DFT results

α-AlF3(11-20), reaction Al(hfac)3* → Al vacancy + Al(hfac)3(g) at a top Al atom (originally bonded to 5 F), 1.39 nm² cell by HSE06-D3(BJ)//r²SCAN+rVV10 (remark: not checked against measurements; a state may be metastable) => desorption energy of the etch product 2.36 eV
bare bixbyite In2O3(111), reaction InCl3(CO)* + 3 H* (on O) → In vacancy holding 3 H + InCl3(CO)(g) at a top In atom (originally bonded to 5 O), 1.78 nm² cell by RPBE//r²SCAN+rVV10 (remark: not checked against measurements; a state may be metastable; the last uptake includes an O atom's return to its site) => desorption energy of the etch product 0.81 eV